InSiTe$_{3}$ (space group No. 162), vacant Te site by the study of a defect in HSE06 (with r2SCAN+rVV10's lattice and size correction) -> depth of the deepest Te vacancy level from the nearest band edge (HSE06) 0.37 eV, donor level below the CBM (HSE06) 0.65 eV